DFT results

the aqueous cleavage of the Si-Si bond of SiF3-Si(OH)3 (a cluster model of silicon) by F⁻, 3 further explicit waters, etchant at 1 mol/L, associative path; LC-ωPBE-D3(BJ)/SMD//B3LYP-D4 (remark: this method missed its lab check); ΔG‡(25 °C, largest rise from reactants or any earlier minimum) 115.7 kJ mol⁻¹; lg(k/s⁻¹) per bond from Eyring theory at 25 °C and c(etchant) = 1 mol/L -7.5
the aqueous cleavage of the Si-C bond of Si(OH)F2-CH3 (a cluster model of a low-k organosilicate) by water (helped by NH3), 3 further explicit waters, etchant at 1 mol/L, associative path; ωB97M-V/C-PCM//B3LYP-D4 (remark: this method missed its lab check); ΔG‡(25 °C, largest rise from reactants or any earlier minimum) 154.4 kJ mol⁻¹; lg(k/s⁻¹) per bond from Eyring theory at 25 °C and c(etchant) = 1 mol/L -14.3
aqueous-phase hydrolysis of the Ge-Si linkage by water in the GeH2(SiH3)-SiH3 cluster representing SiGe, direct reaction in pure water with 6 more waters included explicitly, no intermediate adduct; PBE0-D3(BJ)/SMD//B3LYP-D4 (remark: this method missed its lab check; rough, as its top isn't a saddle; ωB97M-V's barriers for Ge and SiGe are far above those from measured etch rates); ΔG‡(25 °C, largest rise from reactants or any earlier minimum) 186.6 kJ mol⁻¹; lg(k/s⁻¹) per bond from Eyring theory in pure H2O at 25 °C -19.9
HF-induced splitting of Zn(OH)(H2O)2-TeH (ZnTe model cluster) at its Zn–Te bond under aqueous conditions, 3 extra explicit H2O, [etchant] = 1 M, incoming ligand coordinates to the metal first; r2SCAN-D4/SMD//B3LYP-D4 (remark: this method missed its lab check; a structure keeps a stray imaginary mode; the metal has fewer neighbors than in many solids, so may react far more easily than its film; the metal may hold too few waters; ωB97M-V's barriers on metals are below measured ones); ΔG‡(25 °C, largest rise from reactants or any earlier minimum) 50.6 kJ mol⁻¹; lg(k/s⁻¹) per bond from Eyring theory at 25 °C and c(etchant) = 1 mol/L 3.9
OH⁻ cleavage of Si-O in Si(CF3)(OH)2-OSiH3(aq), a cluster model of a low-κ film or a silane monolayer, 3 added explicit waters, c(etchant) = 1 mol/L, along the associative path; LC-ωPBE-D3(BJ)/SMD//B3LYP-D4 (remark: this method missed its lab check); ΔG‡(25 °C, largest rise from reactants or any earlier minimum) 49.1 kJ mol⁻¹; lg(k/s⁻¹) per bond from Eyring theory at 25 °C and c(etchant) = 1 mol/L 4.2
aqueous-phase hydrolysis of the Cd-Te linkage by water in the Cd(OH)(H2O)2-TeH cluster representing CdTe, hydrolyzed in pure water, 3 more waters included explicitly; PBE0-D3(BJ)/SMD//B3LYP-D4 (remark: this method missed its lab check; the metal has fewer neighbors than in many solids, so may react far more easily than its film; the metal may hold too few waters; ωB97M-V's barriers on metals are below measured ones); ΔG‡(25 °C, largest rise from reactants or any earlier minimum) 67.6 kJ mol⁻¹; lg(k/s⁻¹) per bond from Eyring theory in pure H2O at 25 °C 1.0
wet-etch step in which HF and H3O⁺ in water jointly break the Si-Ge bond of the SiGe cluster model SiH(OH)2-GeH3, associative route in 1 M pre-associated etchant with 3 extra explicit solvent waters; ωB97M-V/C-PCM//B3LYP-D4 (remark: this method missed its lab check; ωB97M-V's barriers for Ge and SiGe are far above those from measured etch rates); ΔG‡(25 °C, largest rise from reactants or any earlier minimum) 90.3 kJ mol⁻¹; log10 k (Eyring, per bond, k in s⁻¹, 25 °C, 1 M preassociated etchant) -3.0
Si–Ge bond oxidation by peracetic acid in water (Si(GeH3)(OH)F–GeH3 cluster model of SiGe), 3 more waters included explicitly, 1 mol dm⁻³ etchant, oxidation proceeds stepwise; LC-ωPBE-D3(BJ)/SMD//B3LYP-D4 (remark: this method missed its lab check; ωB97M-V's barriers for Ge and SiGe are far above those from measured etch rates); ΔG‡(25 °C, largest rise from reactants or any earlier minimum) 83.6 kJ mol⁻¹; lg(k/s⁻¹) per bond from Eyring theory at 25 °C and c(etchant) = 1 mol/L -1.9
the aqueous oxidation of the Si-Si bond of SiH2(SiH3)-SiH3 (a cluster model of silicon) by HO2⁻, 1 further explicit water, etchant at 1 mol/L, an alternative to the lowest path found, multistep oxidation; r2SCAN-D4/SMD//B3LYP-D4 (remark: this method missed its lab check; with so few waters the barrier may be far off); ΔG‡(25 °C, largest rise from reactants or any earlier minimum) 24.1 kJ mol⁻¹
cleavage of the SiF2-Si back bond (the Si-Si bond) by aqueous F⁻ and NH4⁺ on an edge of a ten-atom Si cluster capped with H, representing a Si(100) face, associative route in 1 M pre-associated etchant with 3 extra explicit solvent waters; PBE0-D3(BJ)/SMD//B3LYP-D4 (remark: this method missed its lab check); ΔG‡(25 °C, largest rise from reactants or any earlier minimum) 50.2 kJ mol⁻¹; log10 k (Eyring, per bond, k in s⁻¹, 25 °C, 1 M preassociated etchant) 4.0
aqueous-phase H2O2 oxidation of the Ge-H bond in the Ge(GeH3)(OH)2-H cluster model of Ge, 3 more waters included explicitly, 1 mol dm⁻³ etchant, oxidation proceeds stepwise; r2SCAN-D4/SMD//B3LYP-D4 (remark: this method missed its lab check; ωB97M-V's barriers for Ge and SiGe are far above those from measured etch rates); ΔG‡(25 °C, largest rise from reactants or any earlier minimum) 101.2 kJ mol⁻¹; lg(k/s⁻¹) per bond from Eyring theory at 25 °C and c(etchant) = 1 mol/L -4.9
aqueous cleavage of the Si-O bond of Si(OH)2F-OH by HF2⁻ with NH4⁺, associative route in 1 M pre-associated etchant with 3 extra explicit solvent waters; ωB97M-V/C-PCM//B3LYP-D4 (remark: this method missed its lab check); ΔG‡(25 °C, largest rise from reactants or any earlier minimum) 30.2 kJ mol⁻¹; log10 k (Eyring, per bond, k in s⁻¹, 25 °C, 1 M preassociated etchant) 7.5
Si–N bond cleavage by HF2⁻ at SiF2-NH in the SiF2NH(SiH2NH)3 ring (silicon nitride cluster model) in aqueous solution, with 3 extra explicit water molecules and 1 M etchant, via an associative route other than the lowest route identified; ωB97M-V/C-PCM//B3LYP-D4 (remark: this method missed its lab check; ωB97M-V's Si-N barriers are far below those from measured etch rates); ΔG‡(25 °C, largest rise from reactants or any earlier minimum) 38.9 kJ mol⁻¹
reaction of H3O⁺(aq) with the InAs model cluster In(OH)2(H2O)-AsH2 that hydrolyzes the In–As bond, 1 extra explicit H2O, 1 M etchant, hydrolysis; r2SCAN-D4/SMD//B3LYP-D4 (remark: this method missed its lab check; the metal has fewer neighbors than in many solids, so may react far more easily than its film; the metal may hold too few waters; with so few waters the barrier may be far off; ωB97M-V's barriers on metals are below measured ones); ΔG‡(25 °C, largest rise from reactants or any earlier minimum) 99.7 kJ mol⁻¹; lg(k/s⁻¹) per bond from Eyring theory at 25 °C and c(etchant) = 1 mol/L -4.7
the aqueous cleavage of the Si-Si bond of SiH3-SiH3 (a cluster model of silicon) by HF, no further explicit waters, etchant at 1 mol/L, direct path with no adduct; ωB97M-V/C-PCM//B3LYP-D4 (remark: this method missed its lab check); ΔG‡(25 °C, largest rise from reactants or any earlier minimum) 189.7 kJ mol⁻¹; lg(k/s⁻¹) per bond from Eyring theory at 25 °C and c(etchant) = 1 mol/L -20.4
H3PO4-mediated aqueous hydrolysis of the Si-O linkage of the cluster SiF3-OPO(OH)2 (phosphosilicate glass model), 3 added explicit waters, c(etchant) = 1 mol/L, along the associative path; LC-ωPBE-D3(BJ)/SMD//B3LYP-D4 (remark: this method missed its lab check); Gibbs free energy of activation ΔG‡ at 25 °C for the greatest climb from the reactants or any previously reached minimum (whether or not on the path) 47.3 kJ mol⁻¹; lg(k/s⁻¹) per bond from Eyring theory at 25 °C and c(etchant) = 1 mol/L 4.5
silicon nitride Si-N scission by OH⁻ with N(CH3)4⁺ (aqueous, cluster model Si(NH2)2(OH)-NH2), direct mechanism without adduct formation, not the lowest-energy route found, 3 extra explicit waters, 1 mol L⁻¹ pre-associated etchant; r2SCAN-D4/SMD//B3LYP-D4 (remark: this method missed its lab check; ωB97M-V's Si-N barriers are far below those from measured etch rates); ΔG‡(25 °C, largest rise from reactants or any earlier minimum) 71.7 kJ mol⁻¹
Ge–Ge oxidation by H2O2(aq) in the Ge(GeH3)(OH)F-GeH3 cluster model of Ge, 3 more waters included explicitly, 1 mol dm⁻³ etchant, oxidation proceeds stepwise; r2SCAN-D4/SMD//B3LYP-D4 (remark: this method missed its lab check; ωB97M-V's barriers for Ge and SiGe are far above those from measured etch rates); ΔG‡(25 °C, largest rise from reactants or any earlier minimum) 69.6 kJ mol⁻¹; lg(k/s⁻¹) per bond from Eyring theory at 25 °C and c(etchant) = 1 mol/L 0.6
aqueous oxidation of the Si-Sb bond of SiH2(OH)-SbH2 (a cluster model of antimony-doped silicon) by peracetic acid with HF, stepwise oxidation, alternative to the lowest path found, 3 added explicit waters, 1 M preassembled etchant; ωB97M-V/SMD//B3LYP-D4 (remark: this method missed its lab check; rough, as a constrained structure stands in for a saddle); ΔG‡(25 °C, largest rise from reactants or any earlier minimum) 84.9 kJ mol⁻¹
the aqueous cleavage of the Si-Ge bond of Si(GeH3)(OH)2-GeH3 (a cluster model of SiGe) by F⁻, 6 further explicit waters, etchant at 1 mol/L, associative path; r2SCAN-D4/SMD//B3LYP-D4 (remark: this method missed its lab check; ωB97M-V's barriers for Ge and SiGe are far above those from measured etch rates); ΔG‡(25 °C, largest rise from reactants or any earlier minimum) 29.8 kJ mol⁻¹; lg(k/s⁻¹) per bond from Eyring theory at 25 °C and c(etchant) = 1 mol/L 7.6
H3PO4-induced splitting of SiF3-NHCH3 (SiCN model cluster) at its Si–N bond under aqueous conditions, with 3 extra explicit water molecules and 1 M etchant, via an associative route other than the lowest route identified; LC-ωPBE-D3(BJ)/SMD//B3LYP-D4 (remark: this method missed its lab check; rough, as a constrained structure stands in for a saddle; ωB97M-V's Si-N barriers are far below those from measured etch rates); ΔG‡(25 °C, largest rise from reactants or any earlier minimum) 77.1 kJ mol⁻¹
the aqueous oxidation of the Ge-Si bond of GeH(GeH3)(SiH3)-SiH3 (a cluster model of SiGe) by H2O2, 3 further explicit waters, etchant at 1 mol/L, a second alternative to the lowest path found, one-step oxidation; LC-ωPBE-D3(BJ)/SMD//B3LYP-D4 (remark: this method missed its lab check; ωB97M-V's barriers for Ge and SiGe are far above those from measured etch rates); ΔG‡(25 °C, largest rise from reactants or any earlier minimum) 159.7 kJ mol⁻¹
the aqueous cleavage of the Si-Ge bond of SiH2(GeH3)-GeH3 (a cluster model of SiGe) by HF, 2 further explicit waters, etchant at 1 mol/L, associative path; PBE0-D3(BJ)/SMD//B3LYP-D4 (remark: this method missed its lab check; ωB97M-V's barriers for Ge and SiGe are far above those from measured etch rates); ΔG‡(25 °C, largest rise from reactants or any earlier minimum) 107.5 kJ mol⁻¹; lg(k/s⁻¹) per bond from Eyring theory at 25 °C and c(etchant) = 1 mol/L -6.0
Si-C bond-breaking step in wet etching of low-k OSG (modeled by the Si(OH)3-CH3 cluster) by aqueous F⁻, 2 added explicit waters, c(etchant) = 1 mol/L, along the associative path; LC-ωPBE-D3(BJ)/SMD//B3LYP-D4 (remark: this method missed its lab check); ΔG‡(25 °C, largest rise from reactants or any earlier minimum) 159.2 kJ mol⁻¹; lg(k/s⁻¹) per bond from Eyring theory at 25 °C and c(etchant) = 1 mol/L -15.1
H3PO4-induced splitting of Ge(OH)3-OGe(OH)3 (GeO2 model cluster) at its Ge–O bond under aqueous conditions, associative path, 1 extra explicit water, 1 M etchant; ωB97M-V/C-PCM//B3LYP-D4 (remark: this method missed its lab check); ΔG‡(25 °C, largest rise from reactants or any earlier minimum) 34.3 kJ mol⁻¹; lg(k/s⁻¹) per bond from Eyring theory at 25 °C and c(etchant) = 1 mol/L 6.8
H3PO4-induced splitting of AlCl2(H2O)-PH2 (AlP model cluster) at its Al–P bond under aqueous conditions, 3 extra explicit H2O, [etchant] = 1 M, incoming ligand coordinates to the metal first; LC-ωPBE-D3(BJ)/SMD//B3LYP-D4 (remark: this method missed its lab check; the vibrations don't confirm a saddle; the metal has fewer neighbors than in many solids, so may react far more easily than its film; the metal may hold too few waters; ωB97M-V's barriers on metals are below measured ones); ΔG‡(25 °C, largest rise from reactants or any earlier minimum) 41.7 kJ mol⁻¹; lg(k/s⁻¹) per bond from Eyring theory at 25 °C and c(etchant) = 1 mol/L 5.5
NH2O⁻-mediated Si–Si scission of SiH3-SiH3 (a cluster representing silicon) in aqueous medium, 3 added explicit waters, c(etchant) = 1 mol/L, along the associative path; r2SCAN-D4/SMD//B3LYP-D4 (remark: this method missed its lab check); ΔG‡(25 °C, largest rise from reactants or any earlier minimum) 52.1 kJ mol⁻¹; lg(k/s⁻¹) per bond from Eyring theory at 25 °C and c(etchant) = 1 mol/L 3.7
wet-etch step in which water cleaves the Ti-O bond of TiF3-OSi(OH)3 (cluster model of Ti silicate), hydrolyzed in pure water, 3 more waters included explicitly; ωB97M-V/SMD//B3LYP-D4 (remark: this method missed its lab check; rough, as its top isn't a saddle; the metal has fewer neighbors than in many solids, so may react far more easily than its film; the metal may hold too few waters; ωB97M-V's barriers on metals are below measured ones; forms with a further bridge, which can be much lower, were left out); ΔG‡(25 °C, largest rise from reactants or any earlier minimum) 39.7 kJ mol⁻¹; lg(k/s⁻¹) per bond from Eyring theory in pure H2O at 25 °C 5.8
HF2⁻-induced splitting of Ge(OH)F2-SiH3 (SiGe model cluster) at its Ge–Si bond under aqueous conditions, 3 added explicit waters, c(etchant) = 1 mol/L, along the associative path; LC-ωPBE-D3(BJ)/SMD//B3LYP-D4 (remark: this method missed its lab check; ωB97M-V's barriers for Ge and SiGe are far above those from measured etch rates); Gibbs free energy of activation ΔG‡ at 25 °C for the greatest climb from the reactants or any previously reached minimum (whether or not on the path) 160.9 kJ mol⁻¹; lg(k/s⁻¹) per bond from Eyring theory at 25 °C and c(etchant) = 1 mol/L -15.4
Ge–Ge oxidation by H2O2(aq) in the GeH2(GeH3)-GeH3 cluster model of Ge, one-step oxidation, 1 extra explicit water, 1 M etchant; LC-ωPBE-D3(BJ)/SMD//B3LYP-D4 (remark: this method missed its lab check; ωB97M-V's barriers for Ge and SiGe are far above those from measured etch rates); ΔG‡(25 °C, largest rise from reactants or any earlier minimum) 204.9 kJ mol⁻¹; lg(k/s⁻¹) per bond from Eyring theory at 25 °C and c(etchant) = 1 mol/L -23.1
Si-C bond of Si(OH)3-CH2F cleaved by water in aqueous solution (a cluster model of an as-made or plasma-treated low-k film), microsolvated by 3 additional waters, in pure water, associative channel; LC-ωPBE-D3(BJ)/SMD//B3LYP-D4 (remark: this method missed its lab check); ΔG‡(25 °C, largest rise from reactants or any earlier minimum) 188.8 kJ mol⁻¹; lg(k/s⁻¹) per bond from Eyring theory in pure H2O at 25 °C -20.3
aqueous-phase hydrolysis of the Si-O linkage by water in the SiF3-OSi(OH)3 cluster representing SiO2, microsolvated by 2 additional waters, in pure water, associative channel; ωB97M-V/SMD//B3LYP-D4 (remark: this method missed its lab check); ΔG‡(25 °C, largest rise from reactants or any earlier minimum) 34.4 kJ mol⁻¹; lg(k/s⁻¹) per bond from Eyring theory in pure H2O at 25 °C 6.8